DFT results

crystal & space group & case & method & remark & result \\
\hline
Ba$_6$Si$_2$O & P2$_1$/c & (001) face, outermost layer O, subsurface 2 Ba and, on the other side, outermost layer 2 Ba, subsurface Ba & r2SCAN meta-GGA & - & surface energy averaged over both terminations 0.43 J/m2; mean tensile surface stress averaged over in-plane directions 0.0 N/m \\
strontium zirconium nitride (SrZrN$_2$) & R$\bar{3}$m & (10$\bar{1}$4) face, outermost layer N, subsurface SrZr, from the bulk band edges & HSE06 hybrid DFT & - & ionization potential (IP) 3.32 eV \\
intermetallic ScZrIn & P6$_3$/mmc & (0001) face, outermost layer a half-occupied layer of Zr, subsurface ScIn & r2SCAN meta-GGA & - & work function 3.23 eV \\
ordered Mg$_{0.5}$Cd$_{0.25}$Zn$_{0.25}$S & I$\bar{4}$2m & $\mathrm{V_{Mg}}$ & r²SCAN with HSE06 band edges & - & number of unpaired electrons in the +4 charge state 0.00; number of unpaired electrons in the +3 charge state 1; number of unpaired electrons in the +2 charge state 0.00; number of unpaired electrons in the 0 charge state 0.00; number of unpaired electrons in the -1 charge state 1; number of unpaired electrons in the -2 charge state 0.00 \\
strontium nickel oxide (Sr$_4$NiO$_6$) & R$\bar{3}$c & (10$\bar{1}$1) face, outermost layer a half-occupied layer of Ni, subsurface O, from the bulk band edges & HSE06 hybrid DFT & - & CBM depth below vacuum 2.84 eV \\
beta-zinc pyrovanadate & - & (021) face, outermost layer O, subsurface O & r2SCAN meta-GGA & - & outward shift δz of outer O atoms with respect to mid-slab -0.12 Å \\
intermetallic Th$_3$Au$_3$Pb$_4$ & I$\bar{4}$3d & $\mathrm{V_{Th}}^{×}$, in the thorium-rich limit & r2SCAN meta-GGA & - & E$_f$ 3.75 eV \\
CaZnSi$_2$O$_6$ clinopyroxene & - & $\mathrm{V_{O}}$, 8f lattice site located at 0.14, 0.25, 0.68 & r²SCAN with HSE06 band edges & further charges may be stable & charge-state transition level (2+/0) referenced to the VBM 3.49 eV; charge-state transition level (2+/0) under the CBM 2.69 eV \\